DFT results

Crystal; Case; Theory; Remark; Initial-state O 1s core-level binding energy shift relative to the O average in the defect-free film [eV]; O 1s binding energy shift without final-state effects, relative to the same atom in the absence of the defect [eV]
reduced-density amorphous InGaZnO4 (ρ = 4.75 g cm⁻³); "O atom (bonded to 1 In and 2 Zn; 4.00 Å from the defect) at an O vacancy (charge 0; the missing O was bonded to 3 In; nearest metals In at 1.9 Å, In at 2.0 Å, In at 3.0 Å, Zn at 3.3 Å and In at 3.6 Å)"; r²SCAN; "not checked against measurements; a learned potential made the glass; with the core hole its sign may differ"; -0.43; -0.03